monoclinic CoPt2Ni6 (space group C2/m, no. 12) by PBEsol -> magnetic moment 0.72 μB per atom